DFT results

## Li(CF4)3(PF6) (space group P-1)
r2SCAN+rVV10 results
lattice energy: 163.3 kJ/mol

## HgC4F6 (space group P-1)
rev-vdW-DF2 results
lattice energy: 71.5 kJ/mol